According to optB88-vdW, orthorhombic CdMg2O3 (space group Immm) (-1.5% biaxial strain in the (001) plane) has a strain energy per atom of 4.998 meV/atom and a ⟨σ∥⟩ (tension positive) of -4.687 GPa.
According to PBE, tetragonal TiSnPb2O6 (space group P4mm) (-4.5% biaxial strain in the (001) plane) has a strain energy per atom of 2.205 meV/atom and a ⟨σ∥⟩ (tension positive) of -2.420 GPa.
At the PET-OMAD-S (machine-learned potential) level, monoclinic Ge2Sb2S5 (space group Cm) (-0.8% uniaxial strain along [001]) shows a strain energy per atom of 0.364 meV/atom and a uniaxial tensile stress (negative in compression) of -0.579 GPa.
According to PBE, tetragonal potassium hydrogen difluoride (KHF2) (space group I4/mcm) (-2.4% biaxial strain in the (110) plane) has a strain energy per atom of 3.119 meV/atom and a ⟨σ∥⟩ (tension positive) of -1.552 GPa.
At the PET-OMat-S+D3(BJ) (machine-learned potential) level, cubic BiHfSrKO6 (space group F-43m) (+0.75% biaxial strain in the (111) plane) shows a strain energy per atom of 1.276 meV/atom and a ⟨σ∥⟩ (tension positive) of 1.872 GPa.
According to LDA, anatase titanium dioxide (space group I41/amd) (+4.5% shear strain between [100] and [001]) has a strain energy per atom of 3.285 meV/atom and a τ_shear of 2.127 GPa.
At the PET-OMAD-S (machine-learned potential) level, a two-dimensional crystal of titanium diselenide (TiSe2) (+1% biaxial strain in its plane) shows a strain energy per atom of 1.441 meV/atom and an average in-plane stress σ2D (+ tensile, − compressive) of 0.657 N/m.
At the PBE level, trigonal Hg2Cd4SeS5 (space group P3m1) (+4.5% biaxial strain in the (11-20) plane, other dimensions held) shows a strain energy per atom of 35.60 meV/atom and a ⟨σ∥⟩ (tension positive) of 4.202 GPa.
At the PBE level, orthorhombic NbTaO5 (space group Pmc21) (+0.75% uniaxial strain along [010]) shows a strain energy per atom of -0.007 meV/atom and a uniaxial tensile stress (negative in compression) of 0.189 GPa.
At the PBEsol level, LaScAl2O6 (space group Imm2) (+3% biaxial strain in the (010) plane) shows a strain energy per atom of 20.14 meV/atom and a ⟨σ∥⟩ (tension positive) of 10.36 GPa.
According to rigid-ion Morse (force field), BaCaTi2O6 (space group Fm-3m) (+0.75% biaxial strain in the (111) plane) has a strain energy per atom of 1.589 meV/atom and a ⟨σ∥⟩ (tension positive) of 2.757 GPa.
According to Stillinger-Weber (force field), Hg4Zn4S5Se3 (space group Cm) (+2% uniaxial strain along [100]) has a strain energy per atom of 2.063 meV/atom and a uniaxial tensile stress (negative in compression) of 1.428 GPa.
According to GFN1-xTB (tight binding), SnSi3CGe3 (space group Cm) (-1.5% biaxial strain in the (001) plane) has a strain energy per atom of 3.622 meV/atom and a ⟨σ∥⟩ (tension positive) of -1.951 GPa.
At the Stillinger-Weber (force field) level, rhombohedral ZnCdSeTe (space group R3m) (+1.6% biaxial strain in the (0001) plane) shows a strain energy per atom of 4.285 meV/atom and a ⟨σ∥⟩ (tension positive) of 1.530 GPa.
According to PET-OMat-S (machine-learned potential), monoclinic Zn3MgS2Se2 (space group Pm) (+2.4% shear strain between [001] and [100]) has a strain energy per atom of 0.933 meV/atom and a τ_shear of 0.541 GPa.
According to PBE, beta-tridymite silica (space group P63/mmc) (-0.8% biaxial strain in the (10-10) plane) has a strain energy per atom of 1.653 meV/atom and a ⟨σ∥⟩ (tension positive) of -1.775 GPa.
According to MACE-MPA-0 (machine-learned potential), face-centered cubic nickel (+1.6% uniaxial strain along [001]) has a strain energy per atom of 1.372 meV/atom and a uniaxial tensile stress (negative in compression) of 2.562 GPa.
According to rigid-ion Morse (force field), BaSrTi2O6 (space group Fm-3m) (+1% biaxial strain in the (111) plane) has a strain energy per atom of 2.862 meV/atom and a ⟨σ∥⟩ (tension positive) of 3.616 GPa.
At the PET-MAD-S 1.6 (machine-learned potential) level, NaCl-type hafnium carbide (-1% biaxial strain in the (110) plane) shows a strain energy per atom of 4.007 meV/atom and a ⟨σ∥⟩ (tension positive) of -5.178 GPa.
According to CHGNet 0.3.0+D3(BJ) (machine-learned potential), orthorhombic boron thiophosphate (BPS4) (space group I222) (+3.6% biaxial strain in the (001) plane) (remark: doubtful: it relaxed to a cell whose proportions differ from the given one's by over 8%) has a strain energy per atom of 1.712 meV/atom and a ⟨σ∥⟩ (tension positive) of 0.451 GPa.
At the MACE-MPA-0 (machine-learned potential) level, rhombohedral AlAg5Sc2 (space group R-3m) (-1% uniaxial strain along [11-20]) shows a strain energy per atom of 0.140 meV/atom and a uniaxial tensile stress (negative in compression) of -0.230 GPa.
At the PBEsol level, Mg2Cd3Zn3O8 (space group P3m1) (+2.4% biaxial strain in the (11-20) plane) shows a strain energy per atom of 7.580 meV/atom and a ⟨σ∥⟩ (tension positive) of 4.018 GPa.
According to MACE-MPA-0 (machine-learned potential), MnFePt2Ni4 (space group C2/m) (+0.75% uniaxial strain along [001]) has a strain energy per atom of 0.562 meV/atom and a uniaxial tensile stress (negative in compression) of 1.864 GPa.
At the PBE level, rhombohedral TiZrMg2S6 (space group R3) (-3% uniaxial strain along [11-20], other dimensions held) shows a strain energy per atom of 7.145 meV/atom and a uniaxial tensile stress (negative in compression) of -3.815 GPa.